DFT results

| formula | symmetry | method | calculated Eg^dir [eV] | measured |
|---|---|---|---|---|
| t-ZrO2 | - | GW (G₀W₀@PBE) | 5.686 | ZrO2 (tetragonal, P42/nmc): smallest direct gap 5.87 eV (film, nanostructure, 5 nm layers in Al2O3 nanolaminate, Al2O3 absorption subtracted, optical transmission and reflection) |
| Cs2SnF6 | Fm-3m | HSE06@PBE | 8.212 | - |